The Ti$_\text{Al}$–Zr$_\text{Al}$ pair in AlN (charge 0, spin 1, about Cs symmetry, nucleus: N with 2 Al at 1.83 Å, 1 Zr at 2.03 Å and 1 Ti at 2.10 Å, 2.1 Å from the atom with the most spin) was studied in HSE06 (remark: the ground state is unsure), where its a$_{iso}$(¹⁴N) equals -3.30 MHz, its axial part b of the ¹⁴N hyperfine interaction (A∥ = a$_{iso}$ + 2b) equals -1.27 MHz, its ¹⁴N nuclear quadrupole coupling constant equals -1.05 MHz, its asymmetry parameter η equals 0.65, its Voronoi spin population of the atom equals 0.083 electrons and its net s-electron spin within the atom's projector augmented-wave sphere equals -0.002 electrons.